monoclinic HfO₂(1̄11) hydroxylated to 2.3 bridged and 2.3 terminal OH groups/nm², N atom (in C12H30N4W; bonded to 2 C and W, and to Hf of the surface; N-C 1.47 to 1.48 Å, N-W 2.17 Å, N-surface Hf 2.47 Å) of reacted W(NtBu)2(NMe2)2 (turned into C12H31N4OW (with OH from the slab, on Hf and O)), coverage 0.57 per nm² by PBEsol ΔSCF on r²SCAN+rVV10 geometries (remark: not checked against measurements; other products may be lower) → shift in N 1s binding energy relative to N bonded to 2 C and W in gaseous BTBMW -0.35 eV
hydroxylated α-Al₂O₃ (0001) facet with bridge-bonded OH at a surface concentration of 15.3/nm², N atom (in C8H17Cu2N2; bonded to 2 C and Cu; one of 2 alike) of the adsorbed product of the step O-H* + [Cu(iPr-amd)]2 → O-Cu2(iPr-amd)* + HiPr-amd (iPr-amd = N,N'-diisopropylacetamidinato), coverage 0.73 per nm² by r²SCAN ΔSCF on r²SCAN+rVV10 geometries (remark: not checked against measurements; the product may have lower forms) → core-level N 1s binding-energy shift (relative to N bonded to 2 C and Cu in gaseous [Cu(iPr-amd)]2) -0.54 eV, initial-state part of the N 1s shift (relative to N bonded to 2 C and Cu in gaseous [Cu(iPr-amd)]2) 0.06 eV, final-state (screening) part of the N 1s shift (relative to N bonded to 2 C and Cu in gaseous [Cu(iPr-amd)]2) -0.60 eV
bare W(110), N atom (bonded to 3 F, and to W of the surface) of intact adsorbed NF3, coverage 0.88 per nm² by RPBE ΔSCF on r²SCAN+rVV10 geometries (remark: not checked against measurements; at best metastable, as a reacted form is lower) → N 1s BE shift from N with 3 bonded F neighbors in NF₃ vapor (WF of the adsorbate-free surface added) -4.57 eV
Si₀.₅Ge₀.₅(100)(2×1) surface with one chlorine atom bonded to each end of every dimer, N atom (in FN; bonded to F, and to Si and Ge of the surface) of reacted NF3 (split into FN (on Ge and Si), F (on Si) and F (on Ge)), coverage 0.82 per nm² by PBEsol ΔSCF on r²SCAN+rVV10 geometries (remark: not checked against measurements; one random arrangement of the alloy; other products may be lower; less sure, as electrons probably drifted into a level that the hole pulls down) → ΔBE(N 1s) vs. gas-phase NF₃ (reference N bonded to 3 F) -9.39 eV
bare NiSi(010), in the setting Pnma, whose b is the shortest axis, N atom (bonded to 2 C and Hf, and to Si of the surface) of intact adsorbed HfCp(NMe2)3, coverage 0.44 per nm² by PBEsol ΔSCF on r²SCAN+rVV10 geometries (remark: not checked against measurements; the thin slab distorts; the surface is metastable, as it has a lower form) → core-level N 1s binding-energy shift (relative to N bonded to 2 C and Hf in gaseous HfCp(NMe2)3, a mean over 3 such atoms, after adding the adsorbate-free surface's work function) 1.35 eV
Si₃N₄/GaN (polar faces), N atom (bonded to 3 Si at 1.75 to 1.95 Å; 2.4 Å from the defect's centre; 3.6 Å into the amorphous Si3N4 from the interface at the N face (000-1) of GaN) at interstitial H (charge +1; 1.9 Å into the amorphous Si3N4 from the interface at the N face (000-1) of GaN) in a stack by PBEsol ΔSCF on HSE06 geometries (remark: atoms' shifts narrowly missed their lab check; one small model of the interface) → XPS binding-energy shift of N 1s from the same atom's defect-free value 0.80 eV, N 1s initial-state shift referenced to the same atom without the defect 0.92 eV, N 1s ΔBE, final-state part (with defect minus without, same atom) -0.12 eV
h-BN (P63/mmc), Si on B's site next to interstitial H, at the measured lattice, charge 0, atom: N with 3 B at 1.45 to 1.46 Å, 2.9 Å from the defect by PBEsol ΔSCF on r²SCAN geometries (remark: such values missed their lab check) → N 1s core-level shift (CLS) referenced to the ideal bulk crystal 0.11 eV
Si₃N₄/Al₀.₂₅Ga₀.₇₅N (polar faces), N atom (bonded to 3 Si at 1.73 to 1.88 Å; 3.5 Å from the defect's centre; 3.7 Å into the amorphous Si3N4 from the interface at the metal face (0001) of Al0.25Ga0.75N) at an N vacancy (charge -1; 5.3 Å into the amorphous Si3N4 from the interface at the N face (000-1) of Al0.25Ga0.75N) in a stack by HSE06 ΔSCF (remark: atoms' shifts narrowly missed their lab check; one small model of the interface; includes this model's interface dipole) → N 1s XPS chemical shift relative to the average binding energy inside defect-free Al₀.₂₅Ga₀.₇₅N -0.45 eV
α-cristobalite SiO₂(101) slab with single (Q3) silanols at a coverage of 4.9 nm⁻², N atom (in C7H12NOZr; bonded to 2 C and Zr) of the adsorbed product of the step O-Zr(C5H5)(NMe2)2* + H2O → O-Zr(C5H5)(NMe2)(OH)* + HNMe2 (earlier: ZrCp(NMe2)3 binds at O-H and loses NMe2 as HNMe2), coverage 0.61 per nm² by r²SCAN ΔSCF on r²SCAN+rVV10 geometries (remark: not checked against measurements; the product may have lower forms) → ΔE_B N 1s relative to ZrCp(NMe2)3 in the gas phase, N with 2 C and Zr neighbours, averaged over 3 atoms 0.65 eV, initial-state part of the N 1s shift (relative to N bonded to 2 C and Zr in gaseous ZrCp(NMe2)3, a mean over 3 such atoms) 1.14 eV, final-state (screening) part of the N 1s shift (relative to N bonded to 2 C and Zr in gaseous ZrCp(NMe2)3, a mean over 3 such atoms) -0.49 eV
wurtzite aluminum nitride, Zn atom occupying an Al lattice site adjacent to an Y atom occupying an Al lattice site, charge -1, atom: N with 2 Al at 1.82 Å, 1 Zn at 2.01 Å and 1 Y at 2.15 Å, 2.0 Å from the defect by r²SCAN ΔSCF (remark: such values missed their lab check) → N 1s core-level shift (CLS) referenced to the ideal bulk crystal -1.43 eV, N 1s initial-state CLS vs. defect-free bulk -1.15 eV, screening contribution to the N 1s binding-energy shift with respect to the pristine crystal -0.28 eV
clean anatase-TiO₂(101) slab, N atom (bonded to 2 C and Si, and to Ti of the surface; one of 2 alike) of intact adsorbed SiH(NMe2)3, coverage 0.86 per nm² by HSE06 ΔSCF on r²SCAN+rVV10 geometries (remark: not checked against measurements; at best metastable, as a reacted form is lower) → chemical shift ΔE_b of the N 1s core level relative to N with 2 C and one Si as bonded neighbours in an isolated HSi(NMe2)3 molecule 0.92 eV
periclase (magnesia), N atom occupying an O lattice site adjacent to a B atom occupying a Mg lattice site, charge 0, atom: N with 1 B at 1.41 Å and 5 Mg at 2.12 to 2.28 Å, part of the defect by PBEsol ΔSCF on r²SCAN geometries (remark: such values missed their lab check) → N 1s XPS chemical shift vs. N on the O site (q = -1) 2.31 eV